Compound	Case	Method	Remark	Result
non-crystalline Ga-Zn oxide of metal composition Ga:Zn = 2:1	O atom (bonded to 2 Ga and 1 Zn; 3.04 Å from the defect) at an O vacancy holding one H (charge +1; as H on metal; the missing O was bonded to 2 Ga and 1 Zn; nearest metals Ga at 1.8 Å, Zn at 2.1 Å, Ga at 2.7 Å, Ga at 3.6 Å and Ga at 3.6 Å)	LAK on r²SCAN geometries	such values missed their lab check; a learned potential made the glass	¹⁷O quadrupole coupling C_Q (eQV_zz/h) 6.25 MHz
amorphous In-Ga-Zn oxide (In:Ga:Zn = 3:1:1)	O atom (bonded to 3 In; 3.68 Å from the defect) at interstitial H (charge -1; as a hydroxyl; nearest metals Zn at 2.4 Å, In at 2.6 Å, Ga at 2.6 Å, In at 2.7 Å and In at 2.9 Å)	r2SCAN meta-GGA	such values missed their lab check; a learned potential made the glass; metals trap two of the electrons, and in HSE06 such forms are almost never as stable as charge +1; includes a lasting rearrangement of the glass	¹⁷O quadrupole coupling C_Q (eQV_zz/h) 4.63 MHz; asymmetry parameter η of the electric field gradient tensor 0.34
amorphous InGaZnO_x (In/Ga/Zn molar ratio 2/3/1)	O atom (bonded to 1 In and 2 Ga; 2.98 Å from the defect) at interstitial H (charge -1; as H on metal; nearest metals Ga at 1.7 Å, In at 1.9 Å, Ga at 2.8 Å, Ga at 3.0 Å and Ga at 3.0 Å)	LAK on r²SCAN geometries	such values missed their lab check; a learned potential made the glass; usually not the lowest form at this charge; the sign means little, as η is near 1	¹⁷O quadrupole coupling C_Q (eQV_zz/h) -3.31 MHz
amorphous In-Ga-Zn oxide (In:Ga:Zn = 2:1:3)	O atom (bonded to 1 In and 3 Zn; 3.86 Å from the defect) at an O vacancy (charge 0; the missing O was bonded to 1 In and 2 Zn; nearest metals Zn at 1.2 Å, In at 1.8 Å, Zn at 2.5 Å, Zn at 3.3 Å and Zn at 3.3 Å)	HSE06 on r²SCAN geometries	such values missed their lab check; a learned potential made the glass	¹⁷O quadrupole coupling C_Q (eQV_zz/h) -3.07 MHz
amorphous InGaZnO_x (In/Ga/Zn molar ratio 3/2/1)	O atom (bonded to 2 In and 1 Ga at 1.88 to 2.10 Å), melt-quench model no. 8, without defects	HSE06 on r²SCAN geometries	such values missed their lab check; a learned potential made the glass	¹⁷O quadrupole coupling C_Q (eQV_zz/h) 4.01 MHz
non-crystalline In-Ga oxide of metal composition In:Ga = 1:2	O atom (bonded to 1 In and 2 Ga; 3.01 Å from the defect) at an O vacancy (charge +2; the missing O was bonded to 3 Ga; nearest metals Ga at 2.1 Å, Ga at 2.4 Å, Ga at 2.5 Å, In at 3.2 Å and Ga at 3.3 Å)	LAK on r²SCAN geometries	such values missed their lab check; a learned potential made the glass	¹⁷O quadrupole coupling C_Q (eQV_zz/h) 4.02 MHz
amorphous InGaZnO_x (In/Ga/Zn molar ratio 10/1/1)	O atom (bonded to 2 In and 1 Zn at 1.90 to 2.12 Å), melt-quench model no. 7, without defects	HSE06 on r²SCAN geometries	such values missed their lab check; a learned potential made the glass	¹⁷O quadrupole coupling C_Q (eQV_zz/h) 4.47 MHz
non-crystalline In-Ga oxide of metal composition In:Ga = 2:1	O atom (bonded to 1 In and 2 Ga at 1.89 to 2.11 Å), melt-quench model no. 8, without defects	HSE06 on r²SCAN geometries	such values missed their lab check; a learned potential made the glass	¹⁷O quadrupole coupling C_Q (eQV_zz/h) 4.67 MHz
amorphous Ga-Zn oxide (Ga:Zn = 5:1)	O atom (bonded to 3 Ga at 1.87 to 1.95 Å) (the higher in coupling of 2 such), defect-free, quenched sample 4	HSE06 on r²SCAN geometries	such values missed their lab check; a learned potential made the glass	¹⁷O quadrupole coupling C_Q (eQV_zz/h) 4.88 MHz
non-crystalline In-Zn oxide of metal composition In:Zn = 2:1	O atom (bonded to 2 In and 2 Zn at 1.99 to 2.26 Å), melt-quench model no. 3, without defects	r2SCAN meta-GGA	such values missed their lab check; a learned potential made the glass	¹⁷O quadrupole coupling C_Q (eQV_zz/h) 1.36 MHz; asymmetry parameter η of the electric field gradient tensor 0.27
amorphous InGaZnO_x (In/Ga/Zn molar ratio 1/3/6)	O atom (bonded to 2 Ga and 1 Zn at 1.83 to 1.88 Å), melt-quench model no. 5, without defects	r2SCAN meta-GGA	such values missed their lab check; a learned potential made the glass	¹⁷O quadrupole coupling C_Q (eQV_zz/h) 5.38 MHz; asymmetry parameter η of the electric field gradient tensor 0.67
non-crystalline Ga-Zn oxide of metal composition Ga:Zn = 1:1	O atom (bonded to 2 Ga and 1 Zn at 1.86 to 1.97 Å), melt-quench model no. 8, without defects	r2SCAN meta-GGA	such values missed their lab check; a learned potential made the glass	¹⁷O quadrupole coupling C_Q (eQV_zz/h) 5.38 MHz; asymmetry parameter η of the electric field gradient tensor 0.74
amorphous InGaZnO_x (In/Ga/Zn molar ratio 5/1/6)	O atom (bonded to 2 In and 4 Zn at 2.13 to 2.35 Å), melt-quench model no. 7, without defects	HSE06 on r²SCAN geometries	such values missed their lab check; a learned potential made the glass	¹⁷O quadrupole coupling C_Q (eQV_zz/h) 2.19 MHz
amorphous InGaZnO_x (In/Ga/Zn molar ratio 1/2/1)	O atom (bonded to 1 In, 2 Ga and 1 Zn; 2.84 Å from the defect) at an O vacancy holding one H (charge -1; as H on metal; the missing O was bonded to 1 In, 1 Ga and 1 Zn; nearest metals In at 1.6 Å, Zn at 1.9 Å, Ga at 2.1 Å, Ga at 3.1 Å and Ga at 3.3 Å)	r2SCAN meta-GGA	such values missed their lab check; a learned potential made the glass; it may ionize in a larger cell; metals trap two of the electrons, and in HSE06 such forms are almost never as stable as charge +1; includes a lasting rearrangement of the glass	¹⁷O quadrupole coupling C_Q (eQV_zz/h) 2.33 MHz; asymmetry parameter η of the electric field gradient tensor 0.75
amorphous In-Zn oxide (In:Zn = 1:2)	O atom (bonded to 2 In and 2 Zn; 3.24 Å from the defect) at an O vacancy (charge +2; the missing O was bonded to 3 Zn; nearest metals Zn at 2.1 Å, Zn at 2.2 Å, Zn at 2.8 Å, Zn at 2.8 Å and Zn at 3.2 Å)	r2SCAN meta-GGA	such values missed their lab check; a learned potential made the glass; the sign means little, as η is near 1	¹⁷O quadrupole coupling C_Q (eQV_zz/h) 3.59 MHz; asymmetry parameter η of the electric field gradient tensor 0.96
amorphous phase of InGaZnO4 (3 K/ps quench)	O atom (bonded to 1 In, 1 Ga and 2 Zn; 2.50 Å from the defect) at an O vacancy with one H 2.4 Å away (charge -1; as H on metal; the missing O was bonded to 2 Ga and 1 Zn; the metals nearest to the vacant site are Zn at 1.4 Å, Ga at 1.4 Å, Ga at 2.0 Å, Zn at 3.4 Å and Zn at 3.7 Å)	HSE06 on r²SCAN geometries	such values missed their lab check; a learned potential made the glass; it may ionize in a larger cell; metals trap two of the electrons, and in HSE06 such forms are almost never as stable as charge +1	¹⁷O quadrupole coupling C_Q (eQV_zz/h) 2.07 MHz